crystal & system & method & remark & result \\
\hline
amorphous In-Ga-Zn oxide (In:Ga:Zn = 1:4:1) & nearest metal to an H on metal at interstitial H (charge -1) & LAK on r2SCAN geometries & such values missed their lab check; a learned potential made the glass; some sites include a lasting rearrangement of the glass; most sites probably have a lower form & average absolute value of e²qQ/h (C_Q) for ⁷¹Ga at 6 such sites occupied by gallium 19.4 MHz; minimum absolute ⁷¹Ga quadrupolar coupling constant C_Q among 6 sites where that atom is Ga 10.5 MHz; greatest absolute value of e²qQ/h (C_Q) for ⁷¹Ga among 6 such sites occupied by gallium 23.8 MHz; ⁷¹Ga NMR C_Q magnitude spread (1σ, 6 sites where that atom is Ga) 5.2 MHz \\
amorphous oxide with a metal composition of In:Ga:Zn = 1:3:6 & nearest metal to an H on metal at an O vacancy holding two H (charge +2) & HSE06 on r2SCAN geometries & such values missed their lab check; a learned potential made the glass; some sites aren't minima in HSE06; some sites include a lasting rearrangement of the glass & average absolute value of e²qQ/h (C_Q) for ⁷¹Ga at 4 such sites occupied by gallium 20.1 MHz; minimum absolute ⁷¹Ga quadrupolar coupling constant C_Q among 4 sites where that atom is Ga 11.4 MHz; greatest absolute value of e²qQ/h (C_Q) for ⁷¹Ga among 4 such sites occupied by gallium 27.7 MHz; ⁷¹Ga NMR C_Q magnitude spread (1σ, 4 sites where that atom is Ga) 6.7 MHz \\
InGaZnO4 in the amorphous phase & nearest metal to an H on metal at an O vacancy holding one H (charge -1; with two electrons trapped on metals) & LAK on r2SCAN geometries & such values missed their lab check; a learned potential made the glass; most sites may ionize in a larger cell; some sites include a lasting rearrangement of the glass; most sites are probably less stable than at charge +1 & average absolute value of e²qQ/h (C_Q) for ⁷¹Ga at 18 such sites occupied by gallium 21.3 MHz; minimum absolute ⁷¹Ga quadrupolar coupling constant C_Q among 18 sites where that atom is Ga 7.9 MHz; greatest absolute value of e²qQ/h (C_Q) for ⁷¹Ga among 18 such sites occupied by gallium 34.4 MHz; ⁷¹Ga NMR C_Q magnitude spread (1σ, 18 sites where that atom is Ga) 7.3 MHz; size of the quadrupole coupling C_Q of ⁷¹Ga (mean over the 11 sites where it's bonded to 3 O and 1 H) 20.4 MHz; size of the quadrupole coupling C_Q of ⁷¹Ga (mean over the 6 sites where it's bonded to 4 O and 1 H) 23.3 MHz \\
Ga2O3 in the amorphous phase & metal with a share of the trapped electrons at an O vacancy holding one H (charge -1; with two electrons trapped on metals) & DFT (r2SCAN) & such values missed their lab check; a learned potential made the glass; some sites include a lasting rearrangement of the glass; most sites are probably less stable than at charge +1 & average absolute value of e²qQ/h (C_Q) for ⁷¹Ga at 22 such sites occupied by gallium 25.8 MHz; minimum absolute ⁷¹Ga quadrupolar coupling constant C_Q among 22 sites where that atom is Ga 15.6 MHz; greatest absolute value of e²qQ/h (C_Q) for ⁷¹Ga among 22 such sites occupied by gallium 39.0 MHz; ⁷¹Ga NMR C_Q magnitude spread (1σ, 22 sites where that atom is Ga) 5.8 MHz \\
a-In-Ga-O (cation ratio In:Ga = 3:1) & nearest metal to an H on metal at an O vacancy holding two H (charge 0) & HSE06 on r2SCAN geometries & such values missed their lab check; a learned potential made the glass & average absolute value of e²qQ/h (C_Q) for ⁷¹Ga at 6 such sites occupied by gallium 22.2 MHz; minimum absolute ⁷¹Ga quadrupolar coupling constant C_Q among 6 sites where that atom is Ga 12.5 MHz; greatest absolute value of e²qQ/h (C_Q) for ⁷¹Ga among 6 such sites occupied by gallium 35.0 MHz; ⁷¹Ga NMR C_Q magnitude spread (1σ, 6 sites where that atom is Ga) 10.2 MHz \\
amorphous oxide with a metal composition of In:Ga:Zn = 1:3:2 & nearest metal to an H on metal at interstitial H (charge -1) & HSE06 on r2SCAN geometries & such values missed their lab check; a learned potential made the glass; some sites include a lasting rearrangement of the glass; most sites probably have a lower form & average absolute value of e²qQ/h (C_Q) for ⁷¹Ga at 6 such sites occupied by gallium 23.6 MHz; minimum absolute ⁷¹Ga quadrupolar coupling constant C_Q among 6 sites where that atom is Ga 15.5 MHz; greatest absolute value of e²qQ/h (C_Q) for ⁷¹Ga among 6 such sites occupied by gallium 41.3 MHz; ⁷¹Ga NMR C_Q magnitude spread (1σ, 6 sites where that atom is Ga) 9.5 MHz; size of the quadrupole coupling C_Q of ⁷¹Ga (mean over the 3 sites where it's bonded to 3 O and 1 H) 19.7 MHz; size of the quadrupole coupling C_Q of ⁷¹Ga (mean over the 3 sites where it's bonded to 4 O and 1 H) 27.5 MHz \\